Simulation summary

formula, space group, method, remark, formation energy referenced to the Cmcm phases of ZrTi2N4 and ZrV2N4 [meV per atom]
Zr2TiV3N8, "Cm, no. 8", PET-OMat-S (machine-learned potential), doubtful: the cell and its end members may not have kept one structure, -2.678